Ti2SiC MAX phase(10-11) slab; DFT-r2SCAN; surface formation energy 2.26 J/m²
hexagonal K2NiP (potassium nickel phosphide) (space group No. 187), (11-20)-oriented surface, no spin; DFT-r2SCAN; surface formation energy 0.44 J/m²
Li2HgSnTe4 (space group Pmn21), (120) surface; r2SCAN+rVV10; surface formation energy 0.27 J/m²
tetragonal intermetallic TmFePd6(112) slab (space group No. 123); DFT-r2SCAN; surface formation energy 1.57 J/m²
tetragonal TiMn2C (titanium manganese carbide) (space group No. 139), (110)-oriented surface; DFT-r2SCAN; surface formation energy 1.70 J/m²
tetragonal YFe2Ge2 (yttrium iron germanide) (space group No. 139), (102)-oriented surface; DFT-PBEsol; surface formation energy 1.75 J/m²
L21 Fe2TiAl(311) slab; DFT-r2SCAN; surface formation energy 2.15 J/m²
monoclinic ZrNb2MoAs4 (zirconium niobium molybdenum arsenide) (space group No. 6), (011)-oriented surface; DFT-r2SCAN; surface formation energy 1.37 J/m²